Simulation summary

Al5N2P3 (space group No. 44) | HISS | mean atomic volume: 15.5 Å3/atom
Zr3SnO (space group Pm-3m) | HISS | mean atomic volume: 17.9 Å3/atom
Au3Ti2 (space group No. 12) | DFT-PBEsol | mean atomic volume: 16.4 Å3/atom
Cu2ThK2S4 (space group No. 12), under 3 GPa | PET-OMat-S+D3(BJ) (machine-learned potential) | mean atomic volume: 20.9 Å3/atom